a-InGaZnO4 (cooling rate 3 K/ps), Ga atom (bonded to 4 O at 1.81 to 1.90 Å), quenched sample no. 3, free of defects by LAK on r2SCAN geometries (remark: such values missed their lab check; a learned potential made the glass) -> gallium-71 quadrupolar coupling C_Q 16.7 MHz